Calculated properties

Formula	Space group	Functional	E_mix (ref. PtS₂ and PtSe₂, both P3̄m1) [meV atom⁻¹]
ordered PtSe₀.₅S₁.₅	#164	r²SCAN+D3(BJ)	2.961
PtSeS	P3m1	SCAN+rVV10	12.15